Calculated properties

With transition-state theory on r²SCAN+rVV10, we obtain for the reaction Mo(C6H6)2 → C12H11Mo* + H* (by C-H scission) on bare W(110) (1.13 nm² cell, gas at 10 Pa) (remark: this method missed its lab check on sticking probabilities; a structure isn't fully relaxed; assumes that the H is carried off; crowded by its periodic images; the adsorbed molecule has a nearly broken bond) a log10 of the net rate per site in s⁻¹, ignoring competing reactions (150 °C) of -0.6, a log10 of the net rate per site in s⁻¹, ignoring competing reactions (250 °C) of 2.3, a log10 of the net rate per site in s⁻¹, ignoring competing reactions (350 °C) of 3.9 and a log10 of the net rate per site in s⁻¹, ignoring competing reactions (450 °C) of 4.1.
With transition-state theory on rev-vdW-DF2//r²SCAN+rVV10, we obtain for the reaction O-H* + MoO2Cl2 → O-MoO2Cl* + HCl at a full inhibitor layer of aniline (bound by aniline + OH* → C6H6N* + H2O; 3.4 per nm²) on amorphous SiO2 with 4.1 OH per nm² (1.45 nm² cell, gas at 10 Pa) (remark: not checked against measurements; one patch of a glass that a learned potential made; the slab has a lower form; with estimated vibrations) a log10 of the net rate per site in s⁻¹, ignoring competing reactions (250 °C) of -13.5, a log10 of the net rate per site in s⁻¹, ignoring competing reactions (400 °C) of -10.5 and a log10 of the net rate per site in s⁻¹, ignoring competing reactions (550 °C) of -8.6.
Calculations on the reaction O-[C3H9Si]* + HfCl4 → O-HfCl3* + [C3H9Si]Cl at a full inhibitor layer of (dimethylamino)trimethylsilane (bound by SiMe3(NMe2) + H* → SiC3H9* + C2H7N; 2.7 per nm²), less one molecule per cell, on amorphous Al2O3 surface bearing 7.2 OH groups per nm² (1.11 nm² cell, gas at 10 Pa) with transition-state theory on r²SCAN+rVV10 (remark: not checked against measurements; one patch of a glass that a learned potential made; the slab has a lower form; with estimated vibrations) yield a log10 of the net rate per site in s⁻¹, ignoring competing reactions (150 °C) of -8.6, a log10 of the net rate per site in s⁻¹, ignoring competing reactions (250 °C) of -4.4 and a log10 of the net rate per site in s⁻¹, ignoring competing reactions (350 °C) of -1.7.
Calculations on the reaction O-H* + Ru(PhEt)(Et-chd) → O-Ru(Et-chd)(PhEt·H)* (Ru(PhEt)(Et-chd) = (1-ethyl-1,4-cyclohexadiene)(ethylbenzene)ruthenium) on amorphous HfO2 surface bearing 6.7 OH groups per nm² (1.19 nm² cell, gas at 10 Pa) with transition-state theory on ωB97M-V//r²SCAN+rVV10 (remark: r2SCAN+rVV10 missed its lab check on sticking probabilities; a lower path may exist; crowded by its periodic images; one patch of a glass that a learned potential made; the product can fall back, so it assumes a further step that takes 1 s; with estimated vibrations) yield a log10 of the net rate per site in s⁻¹, ignoring competing reactions (150 °C) of -16.3, a log10 of the net rate per site in s⁻¹, ignoring competing reactions (250 °C) of -14.4, a log10 of the net rate per site in s⁻¹, ignoring competing reactions (350 °C) of -14.7 and a log10 of the net rate per site in s⁻¹, ignoring competing reactions (450 °C) of -14.9.